Task: estimate the r²SCAN result for NaEuP2O7 [P21/c].
Answer: bulk over shear modulus 1.91, longitudinal sound speed 5.65 km/s, transverse sound speed 3.13 km/s, mean sound speed 3.49 km/s, Debye temperature 447 K and minimum lattice thermal conductivity 1.2 W/(m K)